Computed values

orthorhombic antipolar Hf₀.₅Zr₀.₅O₂ (space group No. 61, Pbca) containing lanthanum on 12.5% and tantalum on 12.5% of its cation sites, stress-free, one quasi-random Hf12Zr12La4Ta4O64 cell | r2SCAN+rVV10 (remark: not checked against measurements) | smallest of the three pseudocubic lattice parameters 5.081 Å | intermediate-length cell edge in the pseudocubic setting 5.131 Å | longest pseudocubic lattice constant 5.276 Å